Simulation summary

compound  space group  method  result
KSnSb  P63mc  PBE  theoretical density 4.05 g/cm^3; decomposition energy (negative if stable) 21 meV/atom; cohesive energy (E_coh) 2.57 eV atom⁻¹
YNiGa3Ge  I4mm, No. 107  r2SCAN  theoretical density 6.86 g/cm^3; decomposition energy (negative if stable) 24 meV/atom; cohesive energy (E_coh) 4.06 eV atom⁻¹; DOS at the Fermi level 0.36 per eV per atom
SrCa2MnN3  P2_1/m, No. 11  r2SCAN  theoretical density 3.69 g/cm^3; decomposition energy (negative if stable) 34 meV/atom; cohesive energy (E_coh) 4.32 eV atom⁻¹; DOS at the Fermi level 0.26 per eV per atom
La3Fe2Mo2O12  P1, No. 1  r2SCAN  theoretical density 6.26 g/cm^3; decomposition energy (negative if stable) 54 meV/atom; cohesive energy (E_coh) 6.17 eV atom⁻¹; DOS at the Fermi level 0.18 per eV per atom